{"compound": "hexagonal HSi3Y5", "space_group": "P6_3/mcm", "method": "r2SCAN", "volume [Å³/atom]": 21.6}
{"compound": "Sr4Ca2Pb2Mg3NiW4O24", "space_group": "P-1", "system": "(1-11) surface, against: InP", "method": "band alignment (HSE06, as a correction to r2SCAN)", "remark": "about 1.6 eV less on a face of like energy", "barrier for electrons from InP by HSE06 [eV]": 2.58}